crystal & case & functional & remark & diffusion activation energy Q = E_f + Em across [010], stoichiometric crystal at 300 °C [eV] \\
\hline
Mo adatom on MoSi₂(101) (C11b, Si termination) & ideal surface with the energetically preferred termination & PBEsol & the same calculation in r2SCAN missed its lab check on pure metals' adatoms; a lower path may exist; this ideal face wouldn't be stable in equilibrium; may not be converged with the cell's size & 3.73 \\